* InNb3O9 (space group P21, monoclinic): r²SCAN+rVV10 net magnetic moment μ 0.00 μ_B/atom
* Pb3ZrTi2O9 (space group Pmm2): DFT-r2SCAN net magnetic moment μ 0.00 μ_B/atom